Mo3B2 [P4/mbm], (2 2 1)-oriented surface by DFT (r2SCAN) → surface energy per unit area 3.1 J/m2
InGeTe3 [P-31m] by a photovoltaic cell's simulation (drift-diffusion, with HSE06's gap and AMSET on r2SCAN's bands) → monochromatic cell efficiency η at 638 nm 18.06 %, FF (laser, λ = 638 nm) 73 %, zero-bias spectral responsivity (SR) at a laser wavelength of 638 nm 510 mA/W, open-circuit voltage (VOC) at a laser wavelength of 638 nm 0.49 V